Crystal & Symmetry & Method & Formation energy [eV per atom] \\
\hline
ZrSn2SiO8 & Cmm2, #35 & DFT-PBEsol & -2.4 \\
Pt4Si3Ge5 & P-43m, #215 & SevenNet-l3i5 (machine-learned potential) & -0.4 \\
AgLiCdO2 & P3m1, #156 & MACE-MPA-0 (machine-learned potential) & -0.9 \\
Sc3GaO6 & R-3, #148 & r²SCAN+D3(BJ) & -3.5 \\